Simulation summary

Calculations on intermetallic ScCoAl (Amm2, no. 38) with r²SCAN yield a density of 4.66 g/cm³, an energy above competing phases of 37 meV/atom, a cohesive energy of 4.56 eV/atom and a states at Fermi level of 0.58 per eV per atom.
With r²SCAN, we obtain for potassium copper niobium selenide (K2CuNbSe4) (Fddd, no. 70) a density of 3.87 g/cm³, an energy above competing phases of -4 meV/atom and a cohesive energy of 3.88 eV/atom.
With r²SCAN, we obtain for lutetium cobalt germanide (LuCoGe) (Pnma, no. 62) a density of 10.18 g/cm³, an energy above competing phases of -9 meV/atom, a cohesive energy of 4.95 eV/atom and a states at Fermi level of 0.36 per eV per atom.
With r²SCAN, we obtain for CaAg10Zn2 (Fmmm) a density of 8.76 g/cm³, an energy above competing phases of 15 meV/atom, a cohesive energy of 2.69 eV/atom and a states at Fermi level of 0.29 per eV per atom.
Calculations on intermetallic Mn5Fe (Cmmm, no. 65) with r²SCAN yield a density of 6.77 g/cm³, an energy above competing phases of 35 meV/atom, a cohesive energy of 3.43 eV/atom and a states at Fermi level of 0.50 per eV per atom.
Calculations on LuRhO3 perovskite with r²SCAN yield a density of 9.73 g/cm³, an energy above competing phases of -34 meV/atom and a cohesive energy of 6.03 eV/atom.
With r²SCAN+U, we obtain for Fe3P6O20 (C2221, no. 20) a density of 2.72 g/cm³ and an energy above competing phases of 47 meV/atom.
Calculations on intermetallic LaPd2Al2 (P4/nmm, no. 129) with r²SCAN yield a density of 6.83 g/cm³, an energy above competing phases of 0 meV/atom, a cohesive energy of 4.75 eV/atom and a states at Fermi level of 0.71 per eV per atom.
Calculations on bismuth manganese vanadium oxide (BiMnVO5) (P-1, no. 2) with r²SCAN+U yield a density of 5.80 g/cm³ and an energy above competing phases of -20 meV/atom.
Calculations on nickel gallium arsenide (Ni6GaAs) (Fm-3m, no. 225) with r²SCAN yield a density of 9.31 g/cm³, an energy above competing phases of 42 meV/atom, a cohesive energy of 4.41 eV/atom and a states at Fermi level of 0.71 per eV per atom.
Calculations on BeSnSb2 (I-42d) with r²SCAN+rVV10 yield a density of 5.54 g/cm³, an energy above competing phases of -18 meV/atom and a cohesive energy of 3.26 eV/atom.
With r²SCAN, we obtain for VBO4 (I-4) a density of 2.48 g/cm³, an energy above competing phases of 15 meV/atom and a cohesive energy of 6.19 eV/atom.
Calculations on titanium silicide (Ti2Si) (I4/mcm, no. 140) with r²SCAN yield a density of 4.42 g/cm³, an energy above competing phases of -2 meV/atom and a states at Fermi level of 0.43 per eV per atom.
Calculations on InGa7Bi8 (F-43m) with r²SCAN+rVV10 yield a density of 7.30 g/cm³, an energy above competing phases of 12 meV/atom, a cohesive energy of 2.76 eV/atom and a states at Fermi level of 0.06 per eV per atom.
With r²SCAN, we obtain for intermetallic Ba8In2Ga (P-1, no. 2) a density of 4.69 g/cm³, an energy above competing phases of 13 meV/atom, a cohesive energy of 2.51 eV/atom and a states at Fermi level of 0.41 per eV per atom.
Calculations on Cu2SiTe3 (Cc, no. 9) with r²SCAN yield a density of 5.73 g/cm³, an energy above competing phases of 23 meV/atom and a cohesive energy of 3.32 eV/atom. Experimentally, Cu2SiTe3 (phase not stated) has a density of 5.69 g/cm³ (300 K).
Calculations on YPoSe (Cmcm, no. 63) with r²SCAN+rVV10 yield a density of 6.49 g/cm³, an energy above competing phases of 82 meV/atom, a cohesive energy of 4.68 eV/atom and a states at Fermi level of 0.18 per eV per atom.
Calculations on Zn2PtO4 (Imma) with r²SCAN yield a density of 8.28 g/cm³, an energy above competing phases of 13 meV/atom and a cohesive energy of 4.07 eV/atom.
With r²SCAN, we obtain for tantalum niobium germanide (Ta4NbGe3) (I4/mcm, no. 140) a density of 12.97 g/cm³, an energy above competing phases of 3 meV/atom, a cohesive energy of 6.68 eV/atom and a states at Fermi level of 0.39 per eV per atom.
Calculations on Sc4RhIn (F-43m) with PBEsol yield a density of 5.23 g/cm³, an energy above competing phases of 19 meV/atom and a states at Fermi level of 0.88 per eV per atom.
Calculations on tin sulfide (Sn3S4) (C2/m, no. 12) with r²SCAN+rVV10 yield a density of 4.75 g/cm³, an energy above competing phases of 90 meV/atom and a cohesive energy of 3.68 eV/atom.
Calculations on intermetallic Ta2Mn (I4/mmm, no. 139) with r²SCAN yield a density of 14.92 g/cm³, an energy above competing phases of 18 meV/atom, a cohesive energy of 6.41 eV/atom and a states at Fermi level of 0.35 per eV per atom.
With r²SCAN, we obtain for strontium scandium niobium oxide (Sr2ScNbO6) (P21/c, no. 14) a density of 5.19 g/cm³, an energy above competing phases of -64 meV/atom and a cohesive energy of 6.53 eV/atom.
With r²SCAN+rVV10, we obtain for silver tin telluride (Ag3SnTe3) (P21/c, no. 14) a density of 6.47 g/cm³, an energy above competing phases of 104 meV/atom and a cohesive energy of 2.98 eV/atom.
With r²SCAN+rVV10, we obtain for CuGeON (Pmc21, no. 26) a density of 5.33 g/cm³, an energy above competing phases of 125 meV/atom and a cohesive energy of 4.62 eV/atom.
Calculations on half-Heusler TiPtSn (F-43m, no. 216) with r²SCAN+rVV10 yield a density of 10.23 g/cm³, an energy above competing phases of -244 meV/atom and a cohesive energy of 5.77 eV/atom.
With r²SCAN, we obtain for Ce3SbSe2 (P-3m1, no. 164) a density of 6.52 g/cm³, an energy above competing phases of 0 meV/atom and a cohesive energy of 5.15 eV/atom.
Calculations on Dy12Ge5S28 (P1, no. 1) with HSE06 yield a density of 5.56 g/cm³ and an energy above competing phases of 27 meV/atom. As measured, Dy6Ge2.5S14 (alloy, hexagonal, P63) has a density of 5.52 g/cm³ (experimental density).
Calculations on Ti3SnO8 (Immm) with r²SCAN+rVV10 yield a density of 5.02 g/cm³, an energy above competing phases of 33 meV/atom and a cohesive energy of 6.41 eV/atom.
With r²SCAN, we obtain for cobalt rhodium arsenide (CoRhAs) (Pnma, no. 62) a density of 10.13 g/cm³, an energy above competing phases of 115 meV/atom, a cohesive energy of 4.60 eV/atom and a states at Fermi level of 0.52 per eV per atom.
Calculations on Ba3Fe3TaSi2O14 (P321) with r²SCAN yield a density of 5.17 g/cm³, an energy above competing phases of 0 meV/atom and a cohesive energy of 6.11 eV/atom.
Calculations on CoP2O7 (P21/c, no. 14) with r²SCAN+U yield a density of 3.39 g/cm³ and an energy above competing phases of 129 meV/atom.